First-principles data

Crystal & Functional & Remark & Result \\
\hline
exchange reaction BBr$_3$(g) + AlI$_3$(g) → BBr$_2$I(g) + AlBrI$_2$(g) & PBE0-D3(BJ)//ωB97X-D3(BJ) & not checked against measurements & enthalpy change from reactants to products at 298 K 7.4 kJ/mol \\
gas-phase conversion of HfH(CH$_3$O)$_3$ to HfH$_2$(CH$_3$O)$_2$ via protonolysis by H$_2$ with release of CH$_3$OH & ωB97M-V//ωB97X-D3(BJ) & this method missed its lab check on transition metals' reaction enthalpies & enthalpy change from reactants to products at 298 K 173.5 kJ/mol; Gibbs free energy change for the reaction at 100 °C and 1 bar 152.9 kJ/mol; Gibbs free energy change for the reaction at 200 °C and 1 bar 146.4 kJ/mol; Gibbs free energy change for the reaction at 300 °C and 1 bar 140.1 kJ/mol; Gibbs free energy change for the reaction at 400 °C and 1 bar 133.8 kJ/mol \\